Simulation summary

Formula, Method, Remark, Result
Cs (110) (Im-3m)/Ru (10-11) (P63/mmc), r2SCAN+rVV10, -, work of separation W_sep 1.16 J/m^2; shortest nearest-neighbor distance across the interface 3.24 Å; CPD -2.87 eV
Sr3BiN (110) (Pm-3m)/InP (110) (F-43m), r2SCAN+rVV10, -, work of separation W_sep 0.649 J/m^2; shortest nearest-neighbor distance across the interface 2.89 Å; interface dipole potential step ΔV -2.39 eV
InAs (100) (F-43m)/RuP2 (101) (Pnnm), r2SCAN+rVV10, -, work of separation W_sep 1.96 J/m^2; shortest nearest-neighbor distance across the interface 2.25 Å; interface dipole potential step ΔV 0.420 eV
NdHg (110) (Pm-3m)/ZrSe2 (0001) (P-3m1), r2SCAN+rVV10, this method failed a lab check: work of separation, work of separation W_sep 1.41 J/m^2